At the PET-OMat-S (machine-learned potential) level, cubic TiPdGe [F-43m] shows a compression modulus of 135 GPa.